r2SCAN meta-GGA gives Au₈La₃Ca₃ (space group R3) a net magnetization of 0.00 μB per atom. r2SCAN meta-GGA predicts that AlSrGeH (space group P3m1) has a formation energy from the elements of -0.61 eV per atom. r2SCAN+rVV10 gives Rb2MoSe4 (space group Pnma) a calculated bandgap of 1.13 eV. r2SCAN meta-GGA gives Rh₃Er₂Ge (space group R3̄m) a ρ of 11.47 g/cc and a DOS at EF of 0.53 per eV per atom. r2SCAN+U gives Fe₃AgNa₂O₆ (space group R3̄m) a formation energy from the elements of -1.59 eV per atom. r2SCAN meta-GGA gives Eu₂SO₄F₂ (space group C2) a ρ of 5.46 g/cc, a decomposition energy ΔEd (compound minus competing phases) of 111 meV atom⁻¹ and a cohesive energy of 5.14 eV per atom. r2SCAN+U predicts that V₂Sc₂K₃F₁₃ (space group I4/mmm) has a ρ of 3.43 g/cc and a decomposition energy ΔEd (compound minus competing phases) of 40 meV atom⁻¹. evGW0 predicts that vacancy-ordered double perovskite Rb2SnBr6 (space group Fm-3m) has a calculated bandgap of 3.51 eV. DFT (PBE) predicts that Lu2Ag2In (space group P4/mbm) has a net magnetization of 0.00 μB per atom. r2SCAN meta-GGA predicts that CuMnO(SO4) (space group C2/m) has an atomic volume of 11.4 Å³/atom. r2SCAN+rVV10 gives PdMgF₆ (space group P1̄) an elastic shear modulus of 21 GPa and an elastic modulus of 52 GPa. r2SCAN+U predicts that VFeCu₂O₄ (space group C2/m) has a net magnetization of 0.00 μB per atom.